DFT results

When a single W adatom on Mo(110) with 0.25 ML Ga substituted into the top layer is calculated with r²SCAN+rVV10 (remark: the added element's arrangement is assumed), the distance to the nearest Mo atom (at its lowest site) is 2.39 Å, the height above the clean surface's outermost atom (at its lowest site) is 1.55 Å, the Bader charge (at its lowest site) is -0.16 e and the magnitude of its Hirshfeld spin moment (at its lowest site) is 0.00 μB.
When a single Re adatom on bare β-Mo2N(001) is calculated with rev-vdW-DF2 (remark: the adatom is metastable, as it's lower once it enters or rearranges the surface; functionals disagree on its spin), the distance to the nearest Mo atom (at its lowest site) is 2.51 Å, the height above the clean surface's outermost atom (at its lowest site) is 1.23 Å, the Bader charge (at its lowest site) is -0.44 e and the magnitude of its Hirshfeld spin moment (at its lowest site) is 0.00 μB.